DFT results

Q: What does r2SCAN+rVV10 give for the reaction Si-O + HF → Si-F + H-O of one molecule with one Si-O bond in FSG (SiOF) with 7 at.% F (modeled as Si36F8O68) (one typical bond, r = 1.62 Å, θ(Si–O–Si) = 150°, nearest neighbors of attacked Si: 4 O, of leaving O: 2 Si) (remark: not checked against measurements; the glass is a bond-switching model)?
A: The relative energy ΔE of the reactant complex (free gas + empty glass = 0) is -0.37 eV.

Q: What does transition-state theory on rev-vdW-DF2//r2SCAN+rVV10 give for the reaction O-[C3H9Si]* + Hf(NEtMe)4 → O-Hf(NEtMe)3* + [C3H9Si]NEtMe (Hf(NEtMe)4 = tetrakis(ethylmethylamido)hafnium) at a full inhibitor layer of (dimethylamino)trimethylsilane (bound by SiMe3(NMe2) + H* → SiC3H9* + C2H7N; 2.5 per nm²), less one molecule per cell, on amorphous HfO2 film surface with an areal OH density of 6.7/nm² (A = 1.19 nm², P = 10 Pa) (remark: not checked against measurements; crowded by its periodic images; one patch of a glass that a learned potential made; other bonds change too; with estimated vibrations)?
A: The log10 of the surface reaction rate constant relative to the adsorbed state, k in s⁻¹, T = 250 °C is -5.3.

Q: What does ωB97M-V//ωB97X-D3(BJ) give for the gas-phase dissociation IrMeCl2⁺ → IrMeCl + Cl⁺ (remark: not checked against measurements; a ground state's spin is unsure)?
A: The D(0 K) is 7.16 eV.

Task: estimate the HSE06 on r2SCAN+rVV10 geometries result for polar orthorhombic ZrO2 (space group Pca2_1) with 6.25% of the cations replaced by Ga and 6.25% by Ta (σ = 0, Zr28Ga2Ta2O64 SQS (one configuration), homogeneous P reversal through Pbcm, O anions traversing the metal planes).
Answer: theoretical energy gap (at the transition state) 5.28 eV

Q: What does r2SCAN+rVV10//rev-vdW-DF2 give for SiN_ads on rhodium (111) (remark: the same calculation in rev-vdW-DF2 missed its lab check; the slab's lower magnetic state isn't used)?
A: The E_f [NH3(g)/SiH4(g)/H2(g) reference] is -0.53 eV.

Task: estimate the PBEsol + a Boltzmann-Landauer line model result for a polycrystalline C54 TiSi2 interconnect line with a 1 nm nonconducting liner (trench twice as deep as wide, 295 K, diffuse walls, grains as long as the conductor is wide) (remark: not checked against measurements; some of the line model's inputs missed their lab checks).
Answer: linear resistance (R per unit length) of the line in a 8 nm wide trench 6580 Ω/μm, linear resistance (R per unit length) of the line in a 10 nm wide trench 3110 Ω/μm, linear resistance (R per unit length) of the line in a 15 nm wide trench 880 Ω/μm, linear resistance (R per unit length) of the line in a 20 nm wide trench 383 Ω/μm, linear resistance (R per unit length) of the line in a 50 nm wide trench 35.0 Ω/μm and linear resistance (R per unit length) of the line in a 12 nm wide trench 1740 Ω/μm

Q: What does rev-vdW-DF2 give for the release of one mole of SnF2 gas from 1/2 mol of crystalline Sn2F4 (molecules joined by long bonds, space group C2/c, 4 formula units per primitive cell) (remark: this method missed its lab check on differences between like compounds; this functional's sublimation energies depend on the pseudopotentials)?
A: The electronic energy change on sublimation (no vibrational terms) is 161.0 kJ mol⁻¹ and the subl. enthalpy (298 K) is 157.0 kJ mol⁻¹.

Q: What does optB88-vdW//r2SCAN+rVV10 give for the reaction HfCp(OMe)3 → Hf(C5H5)(OMe)2* + OMe* (HfCp(OMe)3 = (cyclopentadienyl)trimethoxohafnium) at a full inhibitor layer of acetic acid (bound by AcOH → C2H3O2* + ½ H2; 7.6 per nm²), less one molecule per cell, on bare Ru(0001) (1.57 nm² cell) (remark: not checked against measurements; a product has no bond to the surface, and might desorb; the inhibitors move aside, over an unknown barrier)?
A: The ΔEr for forming the adsorbed products from the non-interacting reactants is -0.57 eV.

Task: estimate the DFT (r2SCAN) result for an In atom (neighbours O at 2.05, 2.09, 2.10 and 2.11 Å; nearest metal Ga at 2.96 Å; 2.01 Å from the defect) at an O vacancy (charge +1; the missing O was bonded to 3 In; nearest metals In at 1.8 Å, In at 2.0 Å, In at 2.2 Å, Zn at 3.2 Å and Zn at 3.4 Å) in low-density amorphous InGaZnO4 (4.75 g/cm³) (remark: not checked against measurements; a learned potential made the glass; this method's Ga and In couplings were 30 to 70% too small in two measured radicals; the isotropic part lacks core polarization; this form is never the stable one in HSE06).
Answer: isotropic hyperfine parameter a for In-115 501 MHz, ¹¹⁵In hyperfine coupling tensor principal component (smallest in magnitude) 465 MHz, ¹¹⁵In A-tensor principal value (middle by absolute value) 467 MHz and largest-magnitude eigenvalue of the In-115 hyperfine matrix 571 MHz

Q: What does rev-vdW-DF2 give for Mo(cyclo[C(CHCH3)CHCHCHCHCH])(PhEt) adsorbed on Mo(110) precovered with 9.1 O per nm² (1.75 nm² cell, PhEt: ethylbenzene)?
A: The shortest Mo(adsorbate)–Mo(surface) bond length is 2.65 Å, the shortest adsorbate-to-substrate C–Mo bond distance is 2.20 Å, the shortest adsorbate-to-substrate H–Mo bond distance is 2.02 Å, the longest intra-adsorbate C-C bond length is 1.53 Å, the longest intra-adsorbate Mo-C bond length is 2.43 Å and the longest intra-adsorbate C-H bond length is 1.17 Å.

Task: estimate the HSE06 + Boltzmann transport with a constant mean free path result for InPtLu (P-62m, no. 189) (structure optimized with r2SCAN) (remark: the same calculation in r2SCAN missed its lab check; so anisotropic that a polycrystal's value can lie far from the mean).
Answer: ordinary RH at 295 K (H ∥ a, low-field limit, negative if electron-like) 1.18 ×10⁻¹⁰ m³/C, low-field ordinary Hall coefficient RH at 295 K for B ∥ c 4.15 ×10⁻¹⁰ m³/C and ordinary Hall effect (OHE) coefficient averaged over orientations at 295 K (weak field, negative for electrons) 2.17 ×10⁻¹⁰ m³/C

Task: estimate the ωB97M-V/SMD//B3LYP-D4 with no outer waters result for the aqueous conversion of [Cu(C6H6NO6)(H2O)]²⁻ (roughly tetrahedral, singlet, ligand bound by 1 amine N and 2 carboxyl O) to [Cu(C6H6NO6)]²⁻ (tetrahedral, singlet, ligand bound by 1 amine N and 3 carboxyl O) (balanced by liquid water; ligand, in any protonation state: nitrilotriacetate) (remark: not checked against measurements).
Answer: standard Gibbs free energy change at 25 °C 0.4 kJ mol⁻¹

Task: estimate the ωB97M-V//r2SCAN+rVV10 with a CCSD(T) cluster correction result for the etch step (*Si)SiF3 + HCl(g) → *SiH + SiClF3(g) (HCl breaking the last Si-Si back bond; once the site has reacted with 2 HF) on Si(100)-(2×1), with one H on each dimer atom (1.18 nm² cell) (remark: not checked against measurements; other bonds change too).
Answer: energy of reaction from the isolated reactants to the adsorbed products, without desorption -0.37 eV

Q: What does ωB97M-V//ωB97X-D3(BJ) give for the gas-phase dissociation SiH2(nBu)⁻ → SiH2 + nBu⁻ (remark: not checked against measurements)?
A: The D(0 K) is 3.85 eV.

Q: What does HSE06 on r2SCAN geometries give for an O atom (bonded to 3 In and 1 Ga; 2.75 Å from the defect) at an O vacancy (charge 0; the missing O was bonded to 2 In and 1 Ga; nearest metals Ga at 1.6 Å, In at 2.2 Å, In at 2.6 Å, Ga at 3.0 Å and In at 3.6 Å) in amorphous indium gallium oxide with an atomic In:Ga ratio of 3:1 (remark: such values missed their lab check; a learned potential made the glass; the sign means little, as η is near 1)?
A: The oxygen-17 quadrupolar coupling C_Q is -2.57 MHz.

Q: What does transition-state theory on r2SCAN+rVV10 give for the reaction N-GaMe2* + NH2 → N-GaMe(CH2)* + NH3 (hydrogen abstraction by a radical; following N-H* + GaMe3 → N-GaMe2* + CH4; the grafted Ga is bonded to one N and one NH2 of the surface) on (10-10) face of GaN with all outermost Ga singly NH2-terminated and all outermost N singly H-terminated (calculated in a cell of 0.99 square nanometers) (remark: not checked against measurements)?
A: The log10 reaction rate (s⁻¹ per free site, from the gas, 1 Torr, 100 °C) is 3.7, the log10 reaction rate (s⁻¹ per free site, from the gas, 1 Torr, 200 °C) is 3.5, the log10 reaction rate (s⁻¹ per free site, from the gas, 1 Torr, 300 °C) is 3.4, the log10 reaction rate (s⁻¹ per free site, from the gas, 1 Torr, 400 °C) is 3.3, the log10 of the rate constant (s⁻¹) for reaction from the adsorbed state at 100 °C is 9.3 and the log10 of the rate constant (s⁻¹) for reaction from the adsorbed state at 200 °C is 9.6.

Q: What does DFT-PBEsol give for the perovskite modification of NdLuO3 (Pnma phase, no external stress, a ≤ b ≤ c in pseudocubic notation) (remark: the same calculation in PBEsol on the r2SCAN+rVV10 structure missed its lab check)?
A: The electronic dielectric constant along a is 4.66, the relative permittivity at optical frequencies for E ∥ b is 4.66 and the high-frequency relative permittivity parallel to the c axis is 4.37.

Q: What does DFT (r2SCAN) give for the O-site Cl dopant in amorphous InGaZnO (In/Ga/Zn = 4/2/3) (O site, d(In–O) = 2.07, 2.10, 2.17 Å in the defect-free cell) (remark: a learned potential made the glass; not checked against measurements; one site in one model)?
A: The ΔE_rxn of O vacancy filling (½Cl2 reference, charge 0 → +1, EF = EC, negative when favored) is -2.21 eV and the ΔE_rxn of O vacancy filling (½Cl2 reference, charge +2 → +1, EF = EC, negative when favored) is -1.64 eV.

Task: estimate the transition-state theory on HSE06-D3(BJ)//r2SCAN+rVV10 result for tricarbonyl(2,3-dimethylbutadiene)ruthenium adsorbed on a full inhibitor layer of bis(dimethylamino)dimethylsilane (bound by SiMe2(NMe2)2 + H* → SiC4H12N* + C2H7N; 2.1 per nm²), less one molecule per cell, on amorphous SiO2 film surface with an areal OH density of 4.1/nm² (cell footprint 1.45 nm²) (remark: not checked against measurements; one patch of a glass that a learned potential made; the reference layer relaxed to a lower form; the slab has a lower form; with estimated vibrations).
Answer: log10 k_des (k_des in s⁻¹) for desorption of the intact molecule at 150 °C 11.3 and log10 k_des (k_des in s⁻¹) for desorption of the intact molecule at 250 °C 12.7

Q: What does rev-vdW-DF2 give for Co/Si-terminated CoSi(100) with one Co atom 0.1 Å below the surface replaced by Ga (remark: this method missed its lab check on pure metals; the clean slab may be magnetic)?
A: The formation energy of substitutional Ga on the Co site relative to GaH3(g) − 3/2 H2(g) and ferromagnetic Co(s) is -1.16 eV.

Task: estimate the HSE06 (partly with r2SCAN force constants) + T-matrix and Boltzmann transport result for the point defect Zn_i in 2H-aluminum nitride (q = +2, without phonon-carrier scattering, orientational average) (remark: the same calculation in r2SCAN missed its lab check on dopants that give free carriers; the defect's scattering is probably a little low).
Answer: 300 K lattice thermal conductivity at a defect density of 1E17 cm-3 339 W/(m·K), lattice thermal conductivity (LTC) with 1 × 10^18 defects/cm^3 at room temperature 326 W/(m·K), lattice thermal conductivity κl (300 K, 1e19 defects/cm³) 259 W/(m·K), 300 K lattice thermal conductivity at a defect density of 1E20 cm-3 120 W/(m·K) and lattice thermal conductivity (LTC) with 1 × 10^21 defects/cm^3 at room temperature 38.4 W/(m·K)

Q: What does PBE0-D3(BJ)//ωB97X-D3(BJ) give for gaseous TeF⁺ (triplet, cation of: tellurium monofluoride) (remark: the singlet is spin-contaminated, so the true gap is probably about twice this)?
A: The relative electronic energy of the singlet (triplet = 0) is 0.36 eV.

Q: What does CCSD(T) with measured sublimation enthalpies and rev-vdW-DF2's formation energy of the solid give for the reaction TiCl4(g) + 9/2 SiH3Cl(g) → TiSi(s) + 3/2 SiHCl3(g) + 2 SiCl2(g) + 6 H2(g)?
A: The ΔrH(298 K) is 2.09 eV.

Q: What does r2SCAN-D4//ωB97X-D3(BJ) give for the gas-phase ion-pair formation e⁻ + WOF4(NHMe2) → WOF4⁻ + HNMe2⁺ + e⁻ (remark: not checked against measurements)?
A: The thermochemical threshold Eth(0 K) is 7.09 eV.